CH3Cl/NbSi2(10-12) (Si-terminated) was studied in rev-vdW-DF2, where its shortest Cl-Nb distance (adsorbate Cl, surface Nb) equals 2.79 Å, its maximum C-H bond length within the adsorbate equals 1.10 Å and its d_C–Cl of the adsorbed species equals 1.81 Å.